First-principles data

| Compound | Symmetry | System | Theory | Remark | Result |
|---|---|---|---|---|---|
| adsorbed SiCl2 on clean NiAl(110) | - | molecular adsorption, coverage 1.08 nm⁻² | rev-vdW-DF2 | the same calculation in r2SCAN+rVV10 missed its lab check | adsorption energy E_ads (negative = exothermic) -2.27 eV |
| a 5-atom In cluster on α-cristobalite SiO2(101) with 4.9 single silanols per nm² | - | lowest form found, unreacted with the surface | GGA-PBEsol | the same calculation in r2SCAN+rVV10 missed its lab check; a larger cell may hold a lower, longer shape | single-atom removal energy, referenced to an isolated adatom on the surface 1.51 eV |
| gas-phase oxidative addition Ru(Me-amd)2(CO) + HCl → RuH(Me-amd)2Cl(CO) | - | Me-amd: N,N'-dimethylacetamidinate | ωB97M-V on a saddle from the learned potential OrbMol-v2 | not checked against measurements; DFT didn't confirm this saddle | relative electronic energy of the singlet TS for step 2 of 2 (separated reactants taken as zero) -33.7 kJ mol⁻¹ |
| ZrSi | Cmcm | off-center substitutional Cl at the Zr site | r2SCAN meta-GGA | - | ΔV_rel, 192-site supercell 5.6 Å³; distance from the point-defect atom to the closest silicon atom 2.28 Å; off-center displacement of the Cl defect atom 0.91 Å; Q_Bader(Cl), defect atom -0.86 e |
| CH2NH2* → CHNH2* + H* on the Si-terminated tetragonal WSi2(112) surface | - | - | rev-vdW-DF2 | not checked against measurements; the surface itself rearranges | reaction energy E_rxn, non-interacting separate adsorbates 0.25 eV |
| H3O⁺-mediated hydrolysis of the Si–C bond of the SiC or SiCO model cluster SiF3-CH(SiH3)2 in water | - | 3 additional explicit H₂O, etchant at 1 mol L⁻¹, associative reaction path | ωB97M-V/SMD//B3LYP-D4 | this method missed its lab check; probably too high, as the hydronium must stay beside the bond | gas-phase electronic component of the free-energy barrier at 25 °C 151.5 kJ mol⁻¹; continuum solvation contribution to the Gibbs energy of activation at 25 °C -37.1 kJ mol⁻¹; zero-point correction to the Gibbs free energy barrier at 25 °C 7.5 kJ mol⁻¹; thermal enthalpy contribution to ΔG‡ at 25 °C -7.8 kJ mol⁻¹; entropic contribution (−TΔS‡) to the Gibbs free energy of activation at 25 °C 72.8 kJ mol⁻¹ |
| amorphous In2O3 | - | O atom (bonded to 4 In at 2.14 to 2.31 Å), defect-free, quenched sample 3 | LAK on r²SCAN geometries | such values missed their lab check; a learned potential made the glass | ¹⁷O quadrupole coupling C_Q (eQV_zz/h) 5.23 MHz |
| an isolated pair of neutral Fe and Kr atoms | - | lowest electronic state found, classical scattering by the repulsive part of the potential, by centre-of-mass energy | scalar-relativistic r²SCAN | not checked against measurements | transport cross-section σtr at E = 100 eV 3.84 Å²; transport cross-section σtr at E = 300 eV 2.38 Å²; transport cross-section σtr at E = 1000 eV 1.29 Å²; transport cross-section σtr at E = 3000 eV 0.649 Å² |
| bare Ir(111) | - | C atom (bonded to 2 O and C) of intact adsorbed EtCOOH, coverage 0.98 per nm² | PBEsol ΔSCF on r²SCAN+rVV10 geometries | not checked against measurements | ΔBE (C 1s, adsorbate-free surface WF added) vs. C bonded to 2 O and C in EtCOOH gas -1.73 eV |
| reaction Al(Me-amd)* → Al* + Me-amd* on Ru(0001) | - | Me-amd: N,N'-dimethylacetamidinate | RPBE//rev-vdW-DF2 | - | intrinsic activation energy of the surface step, from the adsorbed reactant 0.39 eV |
| oxygen adatom on nitrogen-precovered molybdenum (110) (7.1 × 10¹⁴ N atoms/cm²) | - | in-plane cell area 1.12 nm² | optB88-vdW//rev-vdW-DF2 | the same calculation in rev-vdW-DF2 missed its lab check on clean surfaces; the layer rearranges into a higher form than its reference, and a lower one may exist | E_f (vs. H2O(g), H2(g)) -1.40 eV; ΔΔE_ads vs. clean surface (positive = weaker binding) 0.51 eV |
| polar orthorhombic (Pca21) HfO2 | - | (101) film at +1% biaxial strain, uniform polarization reversal with oxygen crossing the cation planes, through Pbcm | HSE06 on r²SCAN+rVV10 geometries | - | computed energy gap (at the transition state) 5.8 eV |